Computed values

1. Rh(211) precovered with 11.2 H/nm² and bearing adsorbed Rh(C2H4)2(acac), 1.78 nm² cell, acac: acetylacetonate: rev-vdW-DF2 largest C-O bond length inside the adsorbate 1.36 Å